[r2SCAN+rVV10] magnesium-doped ZrO2 in the polar Pca2_1 phase, Mg on 3.12% of cation sites with compensating V_O on 1.56% of O sites, (001) layer under equibiaxial strain of -3%, one Zr31MgO63 special quasi-random cell, domain-wall-free switching through Pbcm with oxygen displaced across the cation layers: VTS per cation = 32.55 Å^3, theoretical bandgap energy (at the transition state) = 4.1 eV